DFT results

1. orthorhombic Nb₆Mo₅Os intermetallic (space group Immm): DFT (r2SCAN) mean energy of a set of vacancies 2.83 eV
2. Hf2IrN2 (space group I4/mmm): DFT (r2SCAN) surface energy of the lowest termination of the easiest face at the N-rich limit 1.62 J/m², work function of the lowest termination of the easiest face at the N-rich limit 2.15 eV
3. monoclinic KSbO₂ (space group C2/c): DFT (r2SCAN) volume 18.8 Å³ per atom
4. monoclinic magnesium phosphide (MgP₄) (space group P2₁/c): DD-r2SCANH excess of the least direct gap over the band gap by DD-r2SCANH 0.13 eV